DFT results

## Ge2ZrSnO6 (space group I4mm)
GGA-PBEsol results
volume: 13.5 Å³ per atom

## BiTaK2O6 (space group P4/mmm), P = 10 GPa
SevenNet-0 (machine-learned potential) results
volume: 13.3 Å³ per atom